Calculated properties

r2SCAN on HSE06 geometries gives the (Hᵢ + Hᵢ) complex in rutile titanium dioxide (charge 0, spin 1, about C1 symmetry, nucleus: Ti with 6 O at 1.99 to 2.04 Å, 5.46 Å from the atom with the most spin) (remark: hardly checked against measurements for such a metal; much of the isotropic part may be the PAW potential's error; the orbital term is left out, and may be large; in a test radical the isotropic part was over 25% off the all-electron value) an isotropic HFCC of titanium-47 of 4.30 MHz.